LiCaAsO4 (I-4, tetragonal) by r²SCAN → ΔHf -2.30 eV per atom
YCoSn (Pnma, orthorhombic), spin-restricted by r²SCAN → ΔHf -0.42 eV per atom
Cs2P2S6 (Immm, orthorhombic) by r²SCAN+rVV10 → ΔHf -0.85 eV per atom
Cd(VO)2(PO4)2 (P21/c) by r²SCAN+U → ΔHf -2.39 eV per atom
Ir3PdP (I4/mmm, tetragonal) by r²SCAN → ΔHf -0.19 eV per atom
RbLuSe2 (R-3m, rhombohedral) by r²SCAN+rVV10 → ΔHf -1.97 eV per atom
Ba(OH)2·H2O (Pmn21, orthorhombic) by r²SCAN+rVV10 → ΔHf -1.62 eV per atom; vs lab value: Ba(OH)2(H2O) (phase not stated): formation enthalpy = -1.617 eV/atom (298 K)
RbB5C (P4mm, tetragonal), spin-restricted by r²SCAN → ΔHf -0.11 eV per atom
Li2Sr2Ni2N3 (I4/mmm) by r²SCAN → ΔHf -0.57 eV per atom
Ba2CaAl3Si3 (P-6m2, hexagonal) by r²SCAN → ΔHf -0.46 eV per atom
Ba2PBr (R-3m, rhombohedral) by r²SCAN → ΔHf -1.85 eV per atom
Na2Co3S6 (P-31m) by PBE → ΔHf -0.60 eV per atom
LuBiGeWO8 (I-4, tetragonal) by r²SCAN → ΔHf -2.36 eV per atom
La2MnNi3 (R-3m, rhombohedral) by r²SCAN → ΔHf -0.19 eV per atom
antiperovskite Sm3AlC by r²SCAN → ΔHf -0.38 eV per atom
MnNiP (P-62m, hexagonal) by r²SCAN+rVV10 → ΔHf -0.66 eV per atom